Simulation summary

Within DD-PBE0 on HSE06 geometries, a C–Cl defect pair (CSi–ClC) in 4H-silicon carbide (4H polytype, charge +2, spin 1/2, on the hexagonal site of Si and the quasi-cubic site of C, about Cs symmetry, nucleus: Si with 4 C at 1.90 to 1.98 Å, 3.2 Å from the atom with the most spin) (remark: the isotropic part lacks core polarization) is found to have a Fermi-contact hyperfine coupling a for silicon-29 of -119 MHz and an axial spin-dipolar term b of the ²⁹Si A-tensor (A∥ = a_iso + 2b) of -5.96 MHz.